Computed values

## Na2ZnInF8 (P2/m, monoclinic)
r²SCAN results
mean net atomic charge of Na from Bader analysis: 0.91 e
mean net atomic charge of Zn from Bader analysis: 1.74 e
mean net atomic charge of In from Bader analysis: 2.20 e
mean net atomic charge of F from Bader analysis: -0.72 e

## Y5Pd4Zn (P4/mmm, tetragonal)
r²SCAN results
mean net atomic charge of Y from Bader analysis: 1.62 e
mean net atomic charge of Pd from Bader analysis: -1.68 e
mean net atomic charge of Zn from Bader analysis: -1.36 e

## Fe2Te3S (Pm, monoclinic)
r²SCAN results
remark: metallic, and in good metals electrons carry most of the heat
bulk-to-shear modulus ratio: 1.66
longitudinal elastic wave velocity (vl): 3.47 km/s
S-wave velocity VS: 2.01 km/s
Debye velocity: 2.23 km/s
Debye temperature TD: 232 K
amorphous limit of the lattice thermal conductivity: 0.51 W m-1 K-1

## Na2InPuBr6 (R3, rhombohedral)
r2SCAN+U results
absolute local spin moment on Pu including SOC: 4.65 Bohr magnetons
total spin moment M_spin with spin–orbit coupling (SOC): 4.86 μB per formula unit

## SrY2H8 (Immm)
r²SCAN results
yttrium 4d occupation number per atom: 2.0
mean energy of the filled yttrium 4d states measured from the valence band edge: -3.49 eV
hydrogen 1s occupation number per atom: 1.3
mean energy of the filled hydrogen 1s states measured from the valence band edge: -3.62 eV

## Mg3RhPd2 (P4/mmm, tetragonal)
r²SCAN results
intraband plasma frequency: 5.19 eV
RMS Fermi velocity: 7.72 ×10⁵ m/s
ρλ: 15.6 ×10⁻¹⁶ Ω m²
lowest free-carrier plasma energy: 5.14 eV
plasma frequency along the direction where it is highest: 5.29 eV
ρλ along the most favorable axis: 15.0 ×10⁻¹⁶ Ω m²

## C15H19N (P-1, triclinic)
HSE results
computed min. direct gap: 4.74 eV
computed energy gap including spin-orbit interaction: 4.71 eV

## InRu2O6 (P-3m1, trigonal)
r²SCAN results
EFG Vzz (Ru): 7.91 ×10²¹ V/m²
asymmetry parameter η of the Ru EFG tensor: 0.54
Ru NQCC (absolute value): 88.0 MHz
highest Ru NQR frequency: 25.1 MHz